compound  space group  theory  result
SmFeSi  P4/nmm  r²SCAN  mean Bader effective charge Q_B of Sm 1.31 e; mean Bader effective charge Q_B of Fe -0.14 e; mean Bader effective charge Q_B of Si -1.18 e
SrAu2GeS4  No. 23  r2SCAN+rVV10 shifted to the HSE06 gap  computed absorption onset energy minus bandgap 1.32 eV; direct-transition absorption onset at α = 10 × 10⁴ cm⁻¹ 3.15 eV; linear absorption coefficient (direct transitions, 589 nm) 0.30 per μm; photovoltaic efficiency limit of a 0.5 μm film from direct optical transitions 7.9 %
Y4AgAl12  No. 229  r²SCAN  mean Bader effective charge Q_B of Y 1.39 e; mean Bader effective charge Q_B of Ag -2.06 e; mean Bader effective charge Q_B of Al -0.29 e
Y2Fe3Ni  No. 166  r²SCAN  Im ε_inter at ħω = 0.5 eV 42; Im ε_inter at ħω = 0.75 eV 45; Im ε_inter at ħω = 1 eV 49; Im ε_inter at ħω = 1.25 eV 42; Im ε_inter at ħω = 1.5 eV 27; Im ε_inter at ħω = 2 eV 18
ZrTiAsP  No. 187  r²SCAN  cell volume per atom 17.8 Å³/atom
TiTa3Mn2  No. 123  r²SCAN  G 101 GPa; Young's modulus 260 GPa; ν 0.29; density ρ 12.8 g/cm3; incompressibility K 208 GPa; elastic anisotropy index Aᵁ 0.32
UAs  No. 221  r²SCAN  real part ε_1 of the complex permittivity for 633 nm light 6.5; ε_2 at 633 nm 24
Ag2PbP2O7  No. 2  r²SCAN  electron occupation of the 4d subshell per silver atom 9.9; band center ε_4d − E_VBM of occupied Ag states -1.29 eV; electron occupation of the 6s subshell per lead atom 1.9; band center ε_6s − E_VBM of occupied Pb states -5.47 eV; electron occupation of the 6p subshell per lead atom 0.9; band center ε_6p − E_VBM of occupied Pb states -4.07 eV
Tl3InO3  No. 11  r2SCAN+rVV10  EFG V_zz (In) 6.07 ×10²¹ V/m²; quadrupole asymmetry parameter for indium 0.44; size of the In NMR quadrupolar coupling C_Q 113 MHz; maximum indium nuclear quadrupole resonance (NQR) frequency 18.6 MHz
ordered AlSb0.75As0.25  No. 215  r2SCAN+rVV10  Pugh ratio (K/G) 1.77; longitudinal sound velocity 5.09 km/s; sound velocity v_T (shear mode) 2.89 km/s; Debye sound velocity v_D 3.22 km/s; characteristic Debye temperature Θ 317 K; theoretical minimum κ_L 0.66 W/(m·K)
Ti5GeSb2  No. 140  r²SCAN  Im ε_inter at ħω = 3 eV 13; Im ε_inter at ħω = 5 eV 10
HgSn4Se8  R-3m  r2SCAN+rVV10  mean Bader effective charge Q_B of Hg 0.40 e; mean Bader effective charge Q_B of Sn 1.25 e; mean Bader effective charge Q_B of Se -0.68 e
LuCmV2O8  No. 119  r²SCAN  computed minimum vertical gap between the valence and conduction bands 2.42 eV
KCo2Cl6  C2/c  r2SCAN+U+rVV10  formation enthalpy -1.08 eV per atom
AmClF2  No. 63  r²SCAN  effective DOS N_v (T = 300 K) 1.8e+20 cm^-3; separation of the two highest valence bands in the VBM spin channel 0.00 eV; energy offset to the valence-band maximum of the other spin channel 1.43 eV
ThRh2Ge2  No. 139  r²SCAN  density of states at the Fermi level 0.64 per eV per atom